(101)-oriented alpha-cristobalite SiO$_{2}$ with a silanol number of 4.9 OH/nm2 (all single silanols), reaction O-SiMe(NMe2)2* + NH3 → O-SiMe(NH2)(NMe2)* + HNMe2 (co-reactant's ligand exchange; following O-H* + SiMe(NMe2)3 → O-SiMe(NMe2)2* + HNMe2; the grafted Si is bonded to one O of the surface), periodic cell with a 1.63 nm² cross section; r²SCAN+rVV10; Si-N distance at the transition state (a bond that the reaction forms) 1.93 Å; H-O distance at the transition state (a bond that the reaction forms) 1.57 Å; H-N distance at the transition state (a bond that the reaction forms) 1.04 Å; N-H distance at the transition state (a bond that the reaction breaks) 1.08 Å; O-H distance at the transition state (a bond that the reaction breaks) 1.70 Å; Si-N distance at the transition state (a bond that the reaction breaks) 2.29 Å